## baddeleyite-type hafnium(IV) oxide, interstitial molybdenum atom, net magnetization 1 μB (q = +1), 0 μB (q = 0)
HISS results
remark: the spin is unsure; the host also self-traps holes; such values missed their lab check
emission bandwidth at 0 K for hole capture by a center of charge 0: 0.48 eV

## bixbyite diindium trioxide [Ia-3], chromium substituting for indium, In site type: 6 × O at mean 2.18 Å, spin polarization 2 μB at q = +1 and 3 μB at q = 0, metastable minimum used for q = +1
DD-r²SCAN results
remark: such values missed their lab check
0 K emission peak width (FWHM) for capture of a CBM electron by the +1 charge state: 0.56 eV

## low quartz (silicon(IV) oxide), carbon substituting for oxygen, net magnetization 2 μB (q = 0), 1 μB (q = -1)
HSE06 results
remark: such values missed their lab check
0 K emission peak width (FWHM) for capture of a CBM electron by the 0 charge state: 0.67 eV
emission bandwidth at 0 K for hole capture by a center of charge -1: 0.67 eV

## beta-trisilicon tetranitride, interstitial hydrogen atom neighboring carbon substituting for silicon, spin-polarized, total moment 1 μB at charge state 0 and 0 μB at charge state -1, not the lowest-energy structure but a metastable one at charge state 0
HSE06 results
remark: it has rearranged away from the named sites; one charge is never the lowest (negative U); such values missed their lab check
0 K emission peak width (FWHM) for capture of a CBM electron by the 0 charge state: 0.68 eV
emission bandwidth at 0 K for hole capture by a center of charge -1: 0.63 eV

## 4H-SiC [P63mc], S on C's site, on the hexagonal site of C, net spin 1 μB at charge +1 and 0 μB at charge 0
HISS results
remark: such values missed their lab check
emission bandwidth at 0 K for hole capture by a center of charge 0: 0.53 eV

## diamond cubic Si [Fd-3m], Re on Si's site, net spin 1 μB at charge 0 and 0 μB at charge -1
DD-r²SCAN results
remark: such values missed their lab check
0 K emission peak width (FWHM) for capture of a CBM electron by the 0 charge state: 0.10 eV
emission bandwidth at 0 K for hole capture by a center of charge -1: 0.10 eV

## wurtzite gallium mononitride, missing nitrogen atom neighboring a missing gallium atom, net magnetization 1 μB (q = +1), 0 μB (q = 0)
HSE06 results
remark: such values missed their lab check
0 K emission peak width (FWHM) for capture of a CBM electron by the +1 charge state: 0.42 eV

## baddeleyite (zirconium(IV) oxide), mercury substituting for zirconium, net magnetization 1 μB (q = -3), 0 μB (q = -4)
HSE06 results
remark: one charge is never the lowest (negative U); it has rearranged away from the named sites; the host also self-traps holes; such values missed their lab check
emission bandwidth at 0 K for hole capture by a center of charge -4: 0.45 eV

## monoclinic gallium sesquioxide, gallium self-interstitial, net magnetization 1 μB (q = +2), 0 μB (q = +1)
r2SCAN results
remark: one charge is never the lowest (negative U); the host also self-traps holes; such values missed their lab check
emission bandwidth at 0 K for hole capture by a center of charge +1: 0.55 eV